First-principles data

When a C(i) center in β-Si3N4 (P63/m) (q = -1, point group Cs) is calculated with HSE06 at r2SCAN's lattice, the C–N bond length at the defect is 1.466 Å.